Simulation summary

With MS-PBEl, we obtain for TaCoPt2Al4 (P4/mmm) a density of states within about 0.2 eV of the Fermi level of 0.405 states/eV per atom, a spin polarisation near the Fermi level of 4.10 % and a largest spin moment on one atom of 1.149 μB.
With r2SCAN, we obtain for BAlN2 (Pca2_1) ((001)-plane biaxial strain: -1.5%) a longest distance from B to its first shell of neighbours of 1.636 Å and a strain normal to the (001) plane of 1.185 %.